Computed values

InAl₂Co₃Ir₃Hf₃ in Imm2 was studied in r2SCAN, where its volume per atom equals 15.3 Å³/atom.